DFT results

Within optB88-vdW, Nb3Rh [Pm-3n] is found to have a near-Fermi-level density of states (DOS, window half-width ≈ 0.2 eV) of 0.845 states/eV per atom.
Within r2SCAN, ScSbO3 [C2/m] is found to have a formation energy per atom of -2.52 eV per atom.